α-cristobalite SiO2(101) with a single-silanol density of 4.9 nm⁻², band of the antisymmetric Si-O stretch of O bonded to two Si (one mode per cell) at the reacting site before the step O-SiMe3* + BCl3 → O-BCl2* + SiMe3Cl (earlier: SiMe3(NMe2) binds at O-H and loses NMe2 as HNMe2), A_cell = 1.6 nm² | r2SCAN+rVV10 (remark: not checked against measurements) | infrared intensity I⊥ (per cell, field perpendicular to the surface plane): 390 km/mol